{"compound": "wurtzite ZnTe", "space_group": "P63mc", "system": "+1.5% biaxial strain in the (10-10) plane", "method": "optB88-vdW", "E_strain [meV/atom]": 3.223, "average in-plane stress (tensile positive) [GPa]": 1.178}
{"compound": "Hg2Zn3S3Te2", "space_group": "R3m", "method": "r²SCAN", "V/N [Å^3/atom]": 25.5}